[DFT (r2SCAN)] Cu2Al2SeS3 (C2), face: (3 0 1): share of the equilibrium shape on {301} = 0.0 %